Calculated properties

trigonal Sc2O [P-3m1], (11-20) face by r2SCAN meta-GGA → surface energy σ 1.3 J/m^2